First-principles data

With optB88-vdW//rev-vdW-DF2, we obtain for the reaction Ru(PhEt)* → Ru* + PhEt* on Ru(0001) (PhEt: ethylbenzene) (remark: the same calculation in rev-vdW-DF2 missed its lab check; DFT didn't follow the whole path) an activation barrier from the adsorbed reactant of 0.91 eV.
With RPBE//rev-vdW-DF2, we obtain for the reaction cyclo[C(CH2CH3)(O)CHCHCHCH]* → CH3CH2C(O)CHCHCHCH* on Mo(110) an activation barrier from the adsorbed reactant of 0.82 eV.